When the band of the symmetric N-C stretch of CH3 bonded to N (mixed with the rock of CH3 bonded to N; 2 modes per cell) at the reacting site before the step O-H* + O-Hf(C5H5)(NMe2)2* → (O)2Hf(C5H5)(NMe2)* + HNMe2 (earlier: HfCp(NMe2)3 binds at O-H and loses NMe2 as HNMe2) on amorphous SiO$_2$ with a surface OH density of 4.1 nm⁻² (1.5 nm² supercell) is calculated with rev-vdW-DF2 (remark: such values missed their lab check in r2SCAN+rVV10; one small patch, and a learned potential made the glass), the intensity-weighted ⟨ν̃_harm⟩ is 918 cm⁻¹. We ran RPBE at r2SCAN's lattice on an interstitial C atom paired with substitutional C in diamond cubic Si (charge 0, D2d symmetry, local vibrational mode: the 2nd highest of 3, 2-fold degenerate) (remark: the ground state's spin is unsure) and found that its harmonic wavenumber for a supercell of 64 lattice sites with single-k-point sampling is 741 cm⁻¹. When the band of the antisymmetric C-H stretch of CH3 bonded to N (the higher in wavenumber of 2 such; 2 modes per cell) at the reacting site after the step O-H* + SiMe2(NMe2)2 → O-SiMe2(NMe2)* + HNMe2 on hydroxylated monoclinic HfO$_2$($\bar{1}$11) slab carrying 2.3 bridging and 2.3 terminal OH groups per square nanometer (1.3 nm² supercell) is calculated with r2SCAN+rVV10 (remark: such values missed their lab check in r2SCAN+rVV10; the product may have lower forms), the intensity-weighted ⟨ν̃_harm⟩ is 3130 cm⁻¹, the 0→1 transition wavenumber (Morse oscillator estimate) is 3004 cm⁻¹ and the harmonic freq. (deuterated, H → D) is 2319 cm⁻¹. When an interstitial H atom paired with a Ti atom occupying a Si lattice site in β-Si$_3$N$_4$ (charge +1, C1 symmetry, local vibrational mode: the 2nd highest of 4, a bend or wag of H across its bond to N) is calculated with DFT-r2SCAN, the harmonic frequency ω is 1388 cm⁻¹ and the harmonic wavenumber after ¹⁴N → ¹⁵N isotope substitution at an N site 1.07 Å from the defect H atom is 1386 cm⁻¹.